DFT results

* Zr2AlSi2 in #15: optB88-vdW electronic density of states near the Fermi level (within about 0.2 eV) 0.456 states/eV per atom
* ZrCuGaGe in #129, Zn(Cu) center, 1 in 8: SOGGA electronic density of states near the Fermi level (within about 0.4 eV) 0.461 states/eV per atom
* ZrNi2Si2 in I4/mmm, (100) surface, 11.2 Å film: vdW-DF-cx calculated bandgap 0.0 eV
* Fe6BSi2 in P31m, neutral Si vacancy, 27-atom cell: r2SCAN average displacement of first-nearest-neighbor atoms away from the defect site -0.002 Å, maximum host-atom displacement Δr_max 0.148 Å
* 2H-ScCuO2, Re(Sc) center, 25% Re: PBEsol total spin magnetic moment of the cell 2 μ_B, largest single-site spin moment (m_max) 1.642 μ_B
* CaNbB4, (11-20) film, about 8 Å thick, with Ba for the outermost Ca: r2SCAN electron work function 2.3 eV
* tungsten diphosphide in #36, C(P) center (5-fold site), 12.5% C: r2SCAN length of lattice vector a 3.153 Å, b-axis lattice constant 10.97 Å, cell length c 4.886 Å, mean nearest-neighbor distance d_NN of the dopant site 1.863 Å, relative change in volume per atom -4.708 %
* SnGeO4 in #109, Sb(Ge) center, 25% Sb: HSE06 calculated maximum gap around the Fermi energy 2.050 eV, calculated energy of the lowest unoccupied state relative to the highest occupied state 0.000 eV
* (010)-oriented Sr2PdO3 surface in #71, 8.0 Å film: r2SCAN surface formation energy 1.2 J/m^2
* KNa2P in Pmmn, neutral F interstitial, 32-atom cell: N12 (remark: doubtful) total spin magnetic moment of the cell 0.030 μ_B, largest single-site spin moment (m_max) 0.028 μ_B
* calcium selenate in #64, vanadium atom occupying a Se lattice site, 1 in 4: r2SCAN+D3(BJ)-ATM calculated maximum gap around the Fermi energy 3.751 eV, calculated energy of the lowest unoccupied state relative to the highest occupied state 0.416 eV
* SnSi6 in #12, V(Sn)^0 center, 42-atom cell: optB88-vdW (remark: doubtful: the moment doesn't fit the electron count, so bands are partly filled on this k-mesh) total spin magnetic moment of the cell 1.34 μ_B, largest single-site spin moment (m_max) 0.147 μ_B
* SnSi5 in #156, H(i)^0 center, 36-atom cell: LDA electronic density of states near the Fermi level (within about 0.4 eV) 0.187 states/eV per atom
* Pd8ZnIn2 in #12: WC (remark: doubtful: it includes the strain energy of another functional's geometry) ΔH_f -0.4 eV/atom
* Ca3Zn2Ge4 in #12: SG4 electronic density of states near the Fermi level (within about 0.2 eV) 0.215 states/eV per atom
* MoAl in Fd-3m, (110) surface, 4.4 Å film: HSEsol electronic density of states near the Fermi level (within about 0.2 eV) 0.816 states/eV per atom